Simulation summary

r2SCAN meta-GGA gives V in Im-3m (in tension along [111], other stresses relaxed) a σ_true at 22.5% tensile strain of 23.0 GPa and a σ_true at 25% tensile strain of 25.9 GPa.